Computed values

1. reaction TiI4* + H* → TiI3* + HI* on Al-terminated Al3Ti(110) precovered with 17.1 H per nm², simulation cell of 1.4 nm² in the surface plane: rev-vdW-DF2 (remark: the surface itself rearranges; the layer rearranges into a higher form than its reference, and a lower one may exist; close to its periodic image, so may depend on the cell's size; the search may have missed a lower arrangement of the layer) Ti-I bond length in the transition state (breaking bond) 5.34 Å, transition-state I–H distance for the bond being formed 1.82 Å, rigid-slab imaginary frequency at the first-order saddle point, given as a positive number 38 1/cm, Bader charge on the adsorbate in the transition state (net) -0.96 e, ZPE correction to the forward barrier -0.08 eV
2. 4H-SiC in #186, Ga–C defect pair (Ga_{Si}–C_{i}), ground-state structure at each charge state q: HSE (remark: not checked against measurements) minimum principal component of the elastic dipole tensor, charge state +1, Fermi level at the valence band maximum (positive for expansion) 15.5 eV, intermediate principal value of the elastic dipole tensor (positive = expansive) for charge state +1, Fermi level at the VBM 19.4 eV, maximum eigenvalue of the elastic dipole tensor Pij for q = +1 and EF = E_VBM (positive = expansive) 29.7 eV
3. substitutional rhodium impurity on a host site 2.2 Å below the stepped (211) face of iridium: rev-vdW-DF2 (remark: this method missed its lab check on pure metals) energy to replace one iridium atom with rhodium using the elemental solids as reservoirs -0.14 eV, energy of segregation from the corresponding site 4.6 Å deep to this site (negative if favorable) -0.06 eV
4. a single Ir adatom on Pt(100): transition-state theory on PBEsol with r2SCAN+rVV10's prefactor (remark: the same calculation in r2SCAN+rVV10 missed its lab check on barriers; functionals disagree on its spin; the prefactor is assumed, and may be tenfold off) rate constant kex(25 °C) per path for exchange with a surface atom 2.6e+08 s⁻¹, rate constant kex(100 °C) per path for exchange with a surface atom 1.6e+09 s⁻¹, rate constant kex(250 °C) per path for exchange with a surface atom 1.3e+10 s⁻¹, rate constant kex(400 °C) per path for exchange with a surface atom 4.2e+10 s⁻¹
5. hydroxylated α-cristobalite SiO2(101) (single silanols, 4.9 OH/nm²), band of the antisymmetric Mo-C stretch of C bonded to Mo and O (mixed with the skeletal bend at C bonded to Mo and O; skeletal bend at Mo bonded to five C and O; 3 modes per cell) at the reacting site after the step Mo(CO)6 → Mo(CO)5* + CO, lateral cell size 1.6 nm²: GGA-PBEsol (remark: the product may have lower forms) average interatomic distance in the bonds that stretch 2.038 Å
6. reaction Zn(C2H5)2* → Zn(C2H5)* + C2H5* on Ru(0001) precovered with 3.1 Me-amd per nm², 1.59 nm² cell, Me-amd: N,N'-dimethylacetamidinate: harmonic transition-state theory on rev-vdW-DF2 (remark: this method missed its lab check on clean surfaces' barriers; may be too fast, as any rise to the separated fragments isn't counted) base-10 logarithm of the forward reaction rate constant in s⁻¹ at 200 °C 10.7, base-10 logarithm of the forward reaction rate constant in s⁻¹ at 300 °C 10.9, base-10 logarithm of the forward reaction rate constant in s⁻¹ at 400 °C 11.0
7. vanadium aluminum carbide (V2AlC) in #194, MAX structure, stretched along [10-10] with every other stress component held at zero: r²SCAN true stress at 1% elongation 3.06 GPa, true stress at 2.5% elongation 7.42 GPa, true stress at 5% elongation 13.9 GPa, true stress at 7.5% elongation 19.4 GPa, true stress at 10% elongation 23.5 GPa, true stress at 12.5% elongation 26.3 GPa
8. gaseous MoCpCl, name: chloro(cyclopentadienyl)molybdenum: G0W0@ωB97X-D3(BJ)//ωB97X-D3(BJ) (remark: not checked against measurements) vertical ionization energy from occupied level 13 (counted from the HOMO, degenerate levels as one) 23.2 eV, vertical ionization energy from occupied level 14 (counted from the HOMO, degenerate levels as one) 23.6 eV, vertical ionization energy from occupied level 15 (counted from the HOMO, degenerate levels as one) 27.5 eV